Calculated properties

Compound, Method, Remark, Activation barrier relative to the adsorbed reactant [eV]
elementary step cyclo[C(C(CH2)2)CH(O)CHC(CH2)CHCH]* -> cyclo[C(C(CH2)2)CH(O)CHC(CH)CHCH]* + H* on the Ru(0001) surface, optB88-vdW//rev-vdW-DF2, the same calculation in rev-vdW-DF2 missed its lab check, 1.12